Computed values

When MoRu (P-6m2) is calculated with DFT-PBEsol (remark: doubtful: it includes the strain energy of another functional's geometry), the E_form is 0.1 eV atom⁻¹.
We ran DFT (LDA) on the (001) surface of Sr2CuO4 (I4/mmm) (12.1 Å film) (remark: doubtful) and found that its DOS within ~0.2 eV of E_F is 0.368 states/eV per atom.
We ran SevenNet-l3i5 (machine-learned potential) on a neutral hafnium-on-titanium antisite (Hf_Ti) in Hf3TiC4 (Cmmm) (32-atom host supercell, chemical potentials taken from the elemental phases) and found that its E_f is -0.4 eV.
We ran DFT-PBEsol on PbSi2GeSn2 (P3m1) and found that its DOS within ~0.4 eV of E_F is 0.085 states/eV per atom and its energy relative to the composition-weighted average of Si3GeSn2 and Pb3GeSn2 in their P3m1 forms is 55.42 meV per atom.